Compound, Space group, System, Theory, Result
Co3GeSi5, P3m1, -, r2SCAN, magnetic moment per atom 0.00 Bohr magnetons per atom
CdIn2SnP4, I-42m, -, r2SCAN, clamped-ion permittivity ε∞ computed with the r2SCAN functional 10.17
AgAlTe4Zn2, I-42m, -, r2SCAN, magnetic moment per atom 0.00 Bohr magnetons per atom
Ge4Pd3RhSr2, P-4m2, -, r2SCAN, ρ 7.51 g/cc; energy of cohesion 4.42 eV/atom; density of states at the Fermi level 0.57 per eV per atom
Co3Ge4Si3, Im-3m, start: r²SCAN, "G0W0's levels and their symmetry (from r2SCAN, with HSE06's spin-orbit coupling)", "energy margin of the class assignment at the G0W0 level 0.45 eV; E_inv (G0W0, negative for inverted bands) 0.45 eV"
NiPtS2Cl2, P-3m1, -, r2SCAN+rVV10, ρ 5.44 g/cc; energy above the convex hull of competing phases 9 meV per atom; energy of cohesion 4.08 eV/atom
AlK5O4, Pca21, -, r2SCAN, ρ 2.60 g/cc; energy above the convex hull of competing phases 44 meV per atom; energy of cohesion 3.76 eV/atom
Cu2HgSSe3Si, Cm, -, "Meep, on r2SCAN with the gap of HSE06", wire-grid polarizer extinction ratio at 365 nm 11.2 dB; wire-grid transmission for the passed polarisation at 365 nm 79 %
Ir2Pt8Se17Te3, Pm, -, r2SCAN, formation energy per atom -0.42 eV/atom
B4N5ScTi6, R3m, -, isotropic Eliashberg theory in r2SCAN, r2SCAN superconducting transition temperature from isotropic Eliashberg theory 2.5 K
Zn3P2, Ia-3, temperature: 300, Boltzmann equation in r2SCAN, average frequency-normalised phonon broadening at 300 K at the r2SCAN level 8.2 %
CdHgMg2S4, Pmn21, -, r2SCAN, cell volume per atom 24.1 Å3/atom